At the HSE06 on r²SCAN geometries level, a Zn atom (bonded to 4 O at 1.90 to 2.08 Å) in amorphous indium gallium zinc oxide with an atomic ratio of In:Ga:Zn = 2:1:1 (defect-free, quenched sample 7) (remark: such values missed their lab check; a learned potential made the glass) shows a ⁶⁷Zn quadrupole coupling constant (C_Q) of -22.0 MHz.